DFT results

When orthorhombic CaLaZn<sub>4</sub> in Imm2, orthorhombic is calculated with r2SCAN+rVV10, the volume is 21.2 Å³/atom.

As measured, LaSe (Fm-3m) has a bulk modulus of 74 GPa. We ran r2SCAN+rVV10 on rock-salt LaSe in Fm-3m, cubic and found that its bulk modulus is 76 GPa.

When Co4Al3Si in P4/mmm is calculated with r2SCAN, the energy of formation is -0.52 eV/atom.

We ran HSE06 on double perovskite Ba<sub>2</sub>InO<sub>6</sub>Ta and found that its calculated least direct gap is 5.96 eV and its calculated band gap with spin-orbit coupling is 5.86 eV.

When interstitial oxygen (O<sub>i</sub>) in hexagonal Hf<sub>5</sub>Si<sub>3</sub> in P6<sub>3</sub>/mcm, hexagonal is calculated with r2SCAN, the binding energy of one added O atom is 5.55 eV, the volume that one added O atom takes up is -3.4 Å³ and the change of the cell's net moment with one O atom added is 0.00 μB.

When the (210) surface of tetragonal CoHf<sub>5</sub>Sb<sub>2</sub> in I4/mcm, tetragonal is calculated with r2SCAN, the surface energy is 1.50 J/m2.

When Al<sub>2</sub>MnO<sub>4</sub> spinel in Fd-3m, cubic is calculated with a search for hops corrected in HSE06 (with a learned potential, which alone relaxed some or all structures) (remark: here with no correction for the supercell's size), the migration barrier for O by vacancies along the easiest path, by HSE06 is 0.78 eV.

We ran HSE06 on Sr3Ta5O15 in P4/mbm and found that its density is 7.64 g/cm³ and its energy above competing phases is 43 meV/atom.